## α-cristobalite SiO2(101) with 4.9 Q³ silanols/nm², C atom (in C8H13HfO; bonded to 3 C and Hf) of the adsorbed product of the step O-H* + Hf(MeCp)2Me(OMe) → O-Hf(MeCp)Me(OMe)* + MeCpH, surface coverage 0.61 nm⁻²
r2SCAN+rVV10 results
remark: the product may have lower forms
shortest bond length C-C: 1.42 Å
longest bond length C-C: 1.49 Å
bond length C-Hf: 2.52 Å
height above the adsorbate-free surface's top heavy atom: 3.8 Å

## clean Mo(110), C atom (bonded to 3 C and Ru; one of 2 alike) of intact adsorbed tricarbonyl(2,3-dimethylbutadiene)ruthenium, surface coverage 0.89 nm⁻²
r2SCAN+rVV10 results
remark: at best metastable, as a reacted form is lower
shortest bond length C-C: 1.42 Å
longest bond length C-C: 1.50 Å
bond length C-Ru: 2.22 Å
height above the adsorbate-free surface's top heavy atom: 4.3 Å